## AuIr3 (R-3m), under biaxial strain of +2% in the (0001) plane
DFT (r2SCAN) results
remark: without LO-TO splitting
highest zone-center phonon frequency: 200 cm⁻¹

## Bi2Ca2Sr2S (I4/mmm)
DFT (r2SCAN) results
remark: without LO-TO splitting
highest zone-center phonon frequency: 392 cm⁻¹

## TaNb2TiC4 (Pmm2)
PET-OMat-S (machine-learned potential) results
volume: 11.1 Å³ per atom

## Pb2AsI (R-3m)
hybrid DFT (HSE06) results
remark: doubtful: it includes the strain energy of another functional's geometry
formation energy: -0.37 eV per atom

## rutile WO2 (P4_2/mnm), under biaxial strain of -0.5% in the (100) plane
DFT (r2SCAN) results
lattice constant c: 2.659 Å
density: 10.92 g/cm³
mean distance to the nearest neighbour: 1.964 Å
shortest distance from W to its first shell of neighbours: 1.964 Å
longest distance from W to its first shell of neighbours: 2.041 Å
strain normal to the (100) plane: 0.546 %
experimental value: unstrained WO2 (P21/c): density 10.8 g/cm³

## Mo3W (Immm)
HSE03 results
density of states within about 0.2 eV of the Fermi level: 0.457 states/eV per atom
mean Fermi velocity: 7.818 10⁵ m/s

## Sc2Al3 (P4/m)
DFT (LDA) results
volume: 17.6 Å³ per atom

## Cu2SiTe2S (Cm)
HISS+SOC results
density of states within about 0.4 eV of the Fermi level: 0.131 states/eV per atom

## Hg5S4Se (Imm2)
PET-OMat-S (machine-learned potential) results
lowest optical phonon at the zone centre (negative if imaginary): 24.22 cm⁻¹

## GaZnLa2 (P4/mmm)
WC results
density of states within about 0.2 eV of the Fermi level: 0.995 states/eV per atom
mean Fermi velocity: 3.390 10⁵ m/s

## SnCu4Sb (R-3m)
hybrid DFT (HSE06) results
volume: 17.1 Å³ per atom

## Ga3Os (P4_2/mnm), P = 3 GPa
DFT (r2SCAN) results
remark: without LO-TO splitting
highest zone-center phonon frequency: 318 cm⁻¹

## TiZr2TaN4 (Cmmm)
hybrid DFT (HSE06) results
volume: 10.9 Å³ per atom

## BaSr2SnO (P4/mmm)
DFT (LDA) results
shear modulus (Hill average): 35.43 GPa
Young's modulus (Hill average): 86.22 GPa
highest zone-centre vibration of the computed cell: 272.7 cm⁻¹
energy of mixing from Ba3SnO and Sr3SnO in the Pm-3m structure: 25.72 meV/atom
Poisson's ratio (Hill average): 0.217
longitudinal speed of sound in a polycrystal: 4.247 km/s

## Ga3BP4 (P-4m2), under biaxial strain of +1.5% in the (001) plane
DFT (LDA) results
remark: without LO-TO splitting
highest zone-center phonon frequency: 626 cm⁻¹

## Zn2K3CsSe4 (Cm)
r²SCAN+rVV10+SOC results
volume: 30.5 Å³ per atom